Calculated properties

Crystal & Space group & Case & Functional & Remark & Result \\
\hline
monoclinic In2PAs & Pm & - & GGA-PBEsol & - & atomic volume 27 Å³/atom \\
orthorhombic Sn8CuPd & C222 & - & revPBE & - & lowest optical-branch frequency at the BZ center (negative for an imaginary mode) 38.20 cm⁻¹ \\
cubic Ga8P7As & F-43m & ε_biax = +0.75% in the (111) plane & GGA-PBE & doubtful & strain perpendicular to the (111) plane -0.275 % \\
Cd2PCl & P4mm & - & rev-vdW-DF2 & - & mass density 4.995 g/cm3; mean nearest-neighbor separation 2.644 Å; a-axis lattice constant 4.635 Å; length of lattice vector c 4.508 Å; avg. NN distance at the Cd site (4 neighbors) 2.722 Å \\